Q: What does ωB97M-V//r²SCAN+rVV10 give for the reaction C8H11O2Si* + H2O → C8H12O3Si + H* at a full inhibitor layer of trimethoxy(phenyl)silane (bound by SiPh(OMe)3 + H* → SiC8H11O2* + CH4O; 2.5 per nm²) on amorphous HfO<sub>2</sub> surface with an OH density of 6.7 nm⁻² (1.19 nm² cell) (remark: r2SCAN+rVV10 missed its lab check on layers' densities and losses; one patch of a glass that a learned potential made)?
A: The E(adsorbed products) − E(separated reactants) is 0.37 eV, the ΔE<sub>r</sub> for non-interacting reactants going to non-interacting products is 1.54 eV and the desorption energy E<sub>des</sub> of the gas-phase product is 1.17 eV.